r2SCAN+rVV10//rev-vdW-DF2 gives the reaction Mo((CH3)3CN)2Cl2(g) + chd(g) → Mo(s) + C6H6(g) + 2 CH3C(CH3)NH(g) + C2H4(g) + 2 HCl(g) (chd: 1,3-cyclohexadiene) (remark: this method missed its lab check, putting depositions too far uphill) an electronic reaction energy of 3.31 eV, a reaction free energy with each gas at 1 bar (200 °C) of 0.02 eV, a reaction free energy with each gas at 1 bar (300 °C) of -0.59 eV and a reaction free energy with each gas at 1 bar (400 °C) of -1.19 eV.
RPBE//rev-vdW-DF2 gives the W(CH3)6(g)/Si2H6(g) process that deposits one formula unit of solid WSi2 and evolves 3 H2(g) and 6 CH3(g) (remark: this method missed its lab check, putting depositions too far uphill) an electronic reaction energy of 5.38 eV, a reaction free energy with each gas at 1 bar (200 °C) of 0.11 eV, a reaction free energy with each gas at 1 bar (300 °C) of -0.84 eV and a reaction free energy with each gas at 1 bar (400 °C) of -1.78 eV.
r2SCAN+rVV10//rev-vdW-DF2 predicts that the reaction Ti(N(CH3)2)2Cl2(g) + 11/3 [Al(CH3)2Cl]2(g) + 9/2 H2(g) → Al3Ti(s) + 11/3 Al(CH3)Cl2(g) + 2/3 AlCl3(g) + 2 CH3NCH2(g) + 11 CH4(g) (remark: this method missed its lab check, putting depositions too far uphill) has an electronic reaction energy of 0.77 eV, a reaction free energy with each gas at 1 bar (200 °C) of -3.88 eV, a reaction free energy with each gas at 1 bar (300 °C) of -4.90 eV and a reaction free energy with each gas at 1 bar (400 °C) of -5.87 eV.
RPBE//rev-vdW-DF2 gives the reaction Ru(C6H6)(tmm)(g) + 2 CH3OH(g) → Ru(s) + 5 C2H4(g) + 2 CO(g) (tmm: trimethylenemethane) (remark: this method missed its lab check, putting depositions too far uphill) an electronic reaction energy of 1.60 eV, a reaction free energy with each gas at 1 bar (200 °C) of -1.98 eV, a reaction free energy with each gas at 1 bar (300 °C) of -2.64 eV and a reaction free energy with each gas at 1 bar (400 °C) of -3.30 eV.
rev-vdW-DF2 gives the reaction Rh(acac)3(g) + 15/2 H2(g) → Rh(s) + 6 CO(g) + 9 CH4(g) (acac: acetylacetonate) (remark: this method missed its lab check, putting depositions too far uphill) an electronic reaction energy of -0.21 eV, a reaction free energy with each gas at 1 bar (200 °C) of -5.34 eV, a reaction free energy with each gas at 1 bar (300 °C) of -6.47 eV and a reaction free energy with each gas at 1 bar (400 °C) of -7.57 eV.
optB88-vdW//rev-vdW-DF2 predicts that the reaction Ir(MeCp)(chd)(g) + 63/2 N2O(g) → Ir(s) + 12 CO2(g) + 63/2 N2(g) + 15/2 H2O(g) (chd: 1,3-cyclohexadiene) (remark: this method missed its lab check, putting depositions too far uphill) has an electronic reaction energy of -77.66 eV, a reaction free energy with each gas at 1 bar (200 °C) of -92.41 eV, a reaction free energy with each gas at 1 bar (300 °C) of -95.19 eV and a reaction free energy with each gas at 1 bar (400 °C) of -98.03 eV.
r2SCAN+rVV10//rev-vdW-DF2 gives the reaction 2 Ni(CO)4(g) + SiH4(g) → Ni2Si(s) + 8 CO(g) + 2 H2(g) (remark: this method missed its lab check, putting depositions too far uphill) an electronic reaction energy of 4.14 eV, a reaction free energy with each gas at 1 bar (200 °C) of -0.70 eV, a reaction free energy with each gas at 1 bar (300 °C) of -1.62 eV and a reaction free energy with each gas at 1 bar (400 °C) of -2.53 eV.
r2SCAN+rVV10//rev-vdW-DF2 gives the reaction TiI4(g) + 6 SiH2I2(g) → TiSi2(s) + 4 SiI4(g) + 6 H2(g) (remark: this method missed its lab check, putting depositions too far uphill) an electronic reaction energy of 0.14 eV, a reaction free energy with each gas at 1 bar (200 °C) of -0.86 eV, a reaction free energy with each gas at 1 bar (300 °C) of -1.03 eV and a reaction free energy with each gas at 1 bar (400 °C) of -1.21 eV.
optB88-vdW//rev-vdW-DF2 gives the reaction 4 Al3Ti(s) + TiCpCl3(g) → AlCl3(s) + 5 TiC(s) + 11 Al(s) + 5/2 H2(g) (remark: this method missed its lab check, putting depositions too far uphill) an electronic reaction energy of -3.68 eV, a reaction free energy with each gas at 1 bar (200 °C) of -4.91 eV, a reaction free energy with each gas at 1 bar (300 °C) of -5.03 eV and a reaction free energy with each gas at 1 bar (400 °C) of -5.16 eV.
optB88-vdW//rev-vdW-DF2 gives the reaction 4 IrSi(s) + IrH(PF3)4(g) → Ir3Si(s) + 2 IrP2(s) + 3 SiF4(g) + 1/2 H2(g) (remark: this method missed its lab check, putting depositions too far uphill) an electronic reaction energy of -8.94 eV, a reaction free energy with each gas at 1 bar (200 °C) of -10.36 eV, a reaction free energy with each gas at 1 bar (300 °C) of -10.62 eV and a reaction free energy with each gas at 1 bar (400 °C) of -10.88 eV.
optB88-vdW//rev-vdW-DF2 predicts that the reaction 8 AlH3(N(CH3)3)(g) + TaI5(g) → Al3Ta(s) + 5 AlH2I(g) + 8 N(CH3)3(g) + 7 H2(g) (remark: this method missed its lab check, putting depositions too far uphill) has an electronic reaction energy of 3.00 eV, a reaction free energy with each gas at 1 bar (200 °C) of -4.76 eV, a reaction free energy with each gas at 1 bar (300 °C) of -6.22 eV and a reaction free energy with each gas at 1 bar (400 °C) of -7.68 eV.
r2SCAN+rVV10//rev-vdW-DF2 gives the reaction MoH2Cp2(g) + 2 SiH3N(CH3)2(g) → MoSi2(s) + 2 CH3NCH2(g) + 5 C2H2(g) + 5 H2(g) (remark: this method missed its lab check, putting depositions too far uphill) an electronic reaction energy of 12.81 eV, a reaction free energy with each gas at 1 bar (200 °C) of 5.68 eV, a reaction free energy with each gas at 1 bar (300 °C) of 4.39 eV and a reaction free energy with each gas at 1 bar (400 °C) of 3.09 eV.
r2SCAN+rVV10//rev-vdW-DF2 predicts that the reaction 3 Ir(EtCp)(cod)(g) + 5 SiH2I2(g) → Ir3Si5(s) + 3 cyclo[C(CHCH3)CHCHCHCH](g) + 3 CHCCCH(g) + 6 C2H2(g) + 31/2 H2(g) + 10 I(g) (cod: 1,5-cyclooctadiene) (remark: this method missed its lab check, putting depositions too far uphill) has an electronic reaction energy of 46.64 eV, a reaction free energy with each gas at 1 bar (200 °C) of 23.85 eV, a reaction free energy with each gas at 1 bar (300 °C) of 19.79 eV and a reaction free energy with each gas at 1 bar (400 °C) of 15.68 eV.
RPBE//rev-vdW-DF2 gives the reaction 27 Mo(s) + MoH2(EtCp)2(g) → 14 Mo2C(s) + 10 H2(g) (remark: this method missed its lab check, putting depositions too far uphill) an electronic reaction energy of -3.72 eV, a reaction free energy with each gas at 1 bar (200 °C) of -11.09 eV, a reaction free energy with each gas at 1 bar (300 °C) of -12.13 eV and a reaction free energy with each gas at 1 bar (400 °C) of -13.21 eV.
optB88-vdW//rev-vdW-DF2 gives the reaction Ta(CH3)3Cl2(g) + 9/4 SiH3CH3(g) → TaSi2(s) + 1/4 SiCl2(g) + 21/4 CH4(g) + 3/2 HCl(g) (remark: this method missed its lab check, putting depositions too far uphill) an electronic reaction energy of -2.60 eV, a reaction free energy with each gas at 1 bar (200 °C) of -4.08 eV, a reaction free energy with each gas at 1 bar (300 °C) of -4.44 eV and a reaction free energy with each gas at 1 bar (400 °C) of -4.79 eV.
RPBE//rev-vdW-DF2 predicts that the reaction 5/2 [Al(N(CH3)2)3]2(g) + TiI4(g) → TiAl(s) + 4 Al(N(CH3)2)2I(g) + 7/2 HN(CH3)2(g) + 7/2 CH3NCH2(g) (remark: this method missed its lab check, putting depositions too far uphill) has an electronic reaction energy of 5.90 eV, a reaction free energy with each gas at 1 bar (200 °C) of -1.12 eV, a reaction free energy with each gas at 1 bar (300 °C) of -2.48 eV and a reaction free energy with each gas at 1 bar (400 °C) of -3.83 eV.